Computed values

Calculations on cubic GeSi7 [No. 215] with r²SCAN yield a calculated V(dE_g/dV) of 1.95 eV, a bandgap shift per unit pressure of -20.7 meV per GPa and a calculated change in the minimum direct gap per unit volumetric strain of 1.95 eV.
Calculations on LiNbO3-type ZnSnO3 with r²SCAN yield a calculated V(dE_g/dV) of -6.88 eV, a bandgap shift per unit pressure of 35.6 meV per GPa and a calculated change in the minimum direct gap per unit volumetric strain of -6.88 eV.
Calculations on orthorhombic LiCaN [No. 62] with r2SCAN+rVV10 yield a calculated V(dE_g/dV) of -3.78 eV, a bandgap shift per unit pressure of 49.4 meV per GPa and a calculated change in the minimum direct gap per unit volumetric strain of -3.78 eV.
Calculations on cubic Ca2FeH6 [No. 225] with r²SCAN yield a calculated V(dE_g/dV) of -1.00 eV, a bandgap shift per unit pressure of 15.4 meV per GPa and a calculated change in the minimum direct gap per unit volumetric strain of -1.01 eV.
Calculations on rhombohedral V3MoO6 [No. 146] with r2SCAN+U yield a calculated V(dE_g/dV) of 3.06 eV, a bandgap shift per unit pressure of -14.2 meV per GPa, a calculated change in the minimum direct gap per unit volumetric strain of 3.04 eV and a magnetic moment increase Δμ/μ under 1% tensile volumetric strain of 0.39 %.
Calculations on TlO(OH) [Pmn21] with r²SCAN yield a calculated V(dE_g/dV) of -1.21 eV and a bandgap shift per unit pressure of 11.7 meV per GPa.
With r²SCAN, we obtain for Sr3BiN [Pm-3m] a calculated V(dE_g/dV) of 1.66 eV, a bandgap shift per unit pressure of -34.7 meV per GPa and a calculated change in the minimum direct gap per unit volumetric strain of 1.66 eV.